Simulation summary

r2SCAN meta-GGA gives an In atom (bonded to 7 O; to 5 O without the defect; 2.85 Å from the defect) at interstitial H (charge +1; as a hydroxyl; nearest metals Zn at 2.5 Å, In at 2.5 Å, In at 2.8 Å, In at 2.9 Å and Ga at 2.9 Å) in amorphous In-Ga-Zn oxide (In:Ga:Zn = 3:1:2) (remark: not checked against measurements; a learned potential made the glass; without the cell's charged background, about 0.2 eV higher per unit of positive charge; with the core hole its sign may differ) a ΔE_B(In 1s, initial state) with respect to the pristine-film In average of 0.37 eV and an initial-state contribution to the In 1s binding energy shift, referenced to the same atom with no defect present of 0.17 eV.

RPBE on rescaled PBEsol geometries predicts that the [011] step on the (100) surface of aluminium (Al) (Fm-3m, No. 225) (no reconstruction, monolayer-high) (remark: not checked against measurements; not converged with the slab's thickness or the k-mesh; not resolved from the numerical error) has a step-step interaction coefficient A (energy per unit length A/w², terrace width w) of -2 meV Å.

RPBE//rev-vdW-DF2 gives the reaction Al(CH2CHCH2)(N(CH3)2)* → Al(N(CH3)2)* + CH2CHCH2* on Al-terminated NiAl(100) (remark: this method puts whole depositions too far uphill) a reaction energy with each species adsorbed separately of -0.46 eV.

HSE06 on r2SCAN+rVV10 geometries predicts that a free-standing (010) slab of polar orthorhombic (Pca21) HfO2 with 6 cation layers (polar axis [001], HF-covered surfaces (2 HF/26 Å² each)) (remark: not checked against measurements; the bare film is only metastable) has a total-energy change on adsorption per HF added to the pristine slab (negative if stabilizing) of -2.278 eV.

RPBE//rev-vdW-DF2 predicts that the reaction Ir(acac)(CO)2* → Ir(CO)2* + acac* on Ir(111) precovered with 5.6 CO per nm² (1.61 nm² cell, acac: acetylacetonate) (remark: DFT didn't follow the whole path; it binds differently on the clean surface) has a transition-state destabilization relative to the clean surface, both energies referenced to the gas (positive = less stable) of 1.72 eV.

ωB97M-V/SMD//B3LYP-D4 gives OH⁻-mediated Al–As bond scission in the AlAs model cluster AlCl2(H2O)-AsH2 in water (with 3 extra water molecules treated explicitly, 1 mol L⁻¹ etchant, via hydrolysis) (remark: this method missed its lab check; includes the metal's uptake of water; the metal may hold too few waters) an electronic energy change on forming the reactant complex from the isolated reactants of -148.5 kJ/mol, an electronic energy of the first transition state relative to the separated reactants (Al-As breaks) of -107.7 kJ/mol, an electronic energy of the intermediate relative to the separated reactants (with the bond broken and no new group other than water on the metal) of -128.8 kJ/mol, an electronic energy of TS2 (H transfer) relative to the separated reactants of -124.3 kJ/mol and a ΔE_el(separated reactants → product complex) of -209.0 kJ/mol.

rev-vdW-DF2//r2SCAN+rVV10 predicts that the reaction O-H* + TiCl4 → O-TiCl3* + HCl (first ligand exchange) on GaAs(110), outermost Ga atoms each bonded to one OH, outermost As atoms each bonded to one H (cell cross-section 1.35 nm² parallel to the surface) (remark: not checked against measurements) has an energy of adsorption before reaction, with negative values for bound states of -0.96 eV, an energy of the separated products relative to the separated reactants of -0.59 eV, an overall reaction energy at the best site found, separated reactants to separated products of -0.69 eV, an E(adsorbed products) − E(separated reactants), before desorption of -0.89 eV and a product desorption energy of 0.29 eV.

r2SCAN meta-GGA predicts that the fluorine-vacancy pair (F_O–V_Hf) in hafnon (hafnium orthosilicate) (charge -1, atom: O with 1 O at 1.49 Å and 1 Si at 1.70 Å, 1.9 Å from the defect) has a ground-state Bader charge of O of -0.79 e and a change in O Bader charge relative to the perfect crystal of 0.69 e.